First-principles data

Q: What does HSE06 give for Hf-site Ce (Ce_Hf) in monoclinic HfO2 (1 in every 8 substituted)?
A: The theoretical largest spacing between adjacent energy levels near the Fermi level is 4.008 eV and the theoretical highest occupied to lowest unoccupied eigenvalue gap is 4.008 eV.
In the lab, undoped HfO2 (monoclinic, P21/c) shows a band gap of 6.0 eV (approximate).

Q: What does HSE06 give for a neutral Sn vacancy (V_Sn) (site 2 of 3) in SnSi3 (No. 156) (Si-rich limit, 36-atom supercell) (remark: doubtful: it includes the strain energy of another functional's geometry)?
A: The formation energy E_f is 3.78 eV.

Q: What does WC give for the (100) facet of Rb2PBr5 (No. 107) (11.6 Å thick) (remark: doubtful: it includes the strain energy of another functional's geometry)?
A: The E_surf is 0.12 J/m^2.

Task: estimate the PBEsol result for Cu substituting for Mg (4-fold site) in Mg2Ge3O8 (P63mc) (1 in 4).
Answer: substitutional energy 5.15 eV

Task: estimate the rev-vdW-DF2 result for Pb6SeS2Br6 (No. 12) (remark: doubtful: it relaxed to a cell whose proportions differ from the given one's by over 8%).
Answer: ΔE_mix vs. R-3m Pb2SeBr2 and R-3m Pb2SBr2 1.534 meV per atom

Task: estimate the SevenNet-0 (machine-learned potential) result for Zn4P2BrCl (No. 82).
Answer: mean atomic volume 24.1 Å^3/atom

Task: estimate the r²SCAN+rVV10 result for the (110) surface of ZrTi2V2N5 (I4/mmm) (4.2 Å film).
Answer: electronic density of states near the Fermi level (within about 0.2 eV) 0.732 states/eV per atom

Q: What does r²SCAN give for a neutral vanadium antisite on the Hf site in HfV3Ga2N2 (No. 156) (32-site supercell)?
A: The average displacement of first-nearest-neighbor atoms away from the defect site is -0.043 angstrom and the largest host-atom relaxation distance is 0.116 angstrom.

Task: estimate the HSE06 result for the (110) facet of HfTi3Si4 (No. 26) (8.3 Å thick).
Answer: electron work function 3.66 eV

Q: What does HSE06 give for Nb2Ru2CN (No. 74)?
A: The theoretical VBM–CBM gap is 0.00 eV.

Task: estimate the r²SCAN+D3(BJ) result for Zr4I4Br3Cl (P1).
Answer: average distance between Br and its 3 nearest neighbours 2.815 angstrom

Task: estimate the PBEsol result for the (001) surface of Ca2PN3 (Cmce) (11.2 Å film).
Answer: IP 4.25 eV

Q: What does r²SCAN+SOC give for Ga substituting for Mo in A15 Mo3Sn (Pm-3n) (1 in 24)?
A: The electronic density of states near the Fermi level (within about 0.4 eV) is 0.563 states/eV per atom.

Task: estimate the SOGGA result for a neutral Mg vacancy (V_Mg) (next to 12 Mg) in Mg3Zr (No. 123) (48-site supercell).
Answer: electronic density of states near the Fermi level (within about 0.4 eV) 0.654 states/eV per atom

Task: estimate the PBEsol result for the (100) surface of Fe8Sn (I4/mmm) (11.3 Å film) (remark: doubtful).
Answer: average nearest-neighbour interatomic distance 2.328 angstrom, z_max − z_min of the slab's atomic positions 10.60 angstrom and shortest nearest-neighbor distance 2.220 angstrom

Q: What does LDA give for Ru-site Co (Co_Ru) (next to 4 Mo, 4 Ni and 4 Ru) in MoRu4Ni3 (No. 25) (1 in every 16 substituted) (remark: doubtful: it includes the strain energy of another functional's geometry)?
A: The substitutional energy is -0.02 eV.

Task: estimate the v2-sregTM result for CePt2RhB (No. 123).
Answer: magnetic moment per atom 0.20 μB per atom

Task: estimate the r²SCAN result for LaNb26C27 (No. 225).
Answer: lattice parameter along the a axis 13.55 angstrom

Q: What does optPBE-vdW give for the (001) facet of SrH4N2 (No. 141) (10.9 Å thick)?
A: The conduction band minimum below the vacuum level is 2.15 eV.

Task: estimate the vdW-DF3-opt2 result for the (010) surface of alpha-Rb2Te (Pnma) (11.0 Å film) (remark: doubtful: it includes the strain energy of another functional's geometry).
Answer: E_surf 0.27 J/m^2

Q: What does HSE06 give for a neutral Ta vacancy (V_Ta) (site 1 of 2) in Ti3Ta2Nb2N7 (No. 8) (42-site supercell)?
A: The electronic density of states near the Fermi level (within about 0.4 eV) is 0.287 states/eV per atom.

Task: estimate the PBEsol+DMFT result for Ge-site Si (Si_Ge) (site 1 of 8) in Y4FeGe8 (No. 25) (1 in every 16 substituted) (remark: doubtful: the cells may differ in a second way, such as a distortion that only some of them made, so their differences needn't come from the stated change).
Answer: maximum PM-phase persistent d-shell moment 0.862 Bohr magnetons and largest instantaneous d-electron local moment 1.865 Bohr magnetons

Task: estimate the r²SCAN result for a neutral In vacancy (V_In) in In3Ga4As7 (No. 146) (28-site supercell).
Answer: average displacement of first-nearest-neighbor atoms away from the defect site -0.282 angstrom and largest host-atom relaxation distance 0.313 angstrom

Q: What does r²SCAN give for the (100) surface of GaAl2P2Sb (I-4m2) (4.0 Å film)?
A: The theoretical VBM–CBM gap is 1.54 eV.